First-principles data

formula & symmetry & system & theory & result \\
\hline
Ti$_{2}$NiPt & Pmm2 & under 2 GPa pressure & r²SCAN & V/N 14 Å^3/atom \\
C$_{18}$H$_{8}$N$_{4}$O$_{2}$ & C2/m & under 0.5 GPa pressure & HSE06+D3 & distance from carbon to the furthest atom in its first coordination sphere 1.479 Å; ΔV/V -3.045 % \\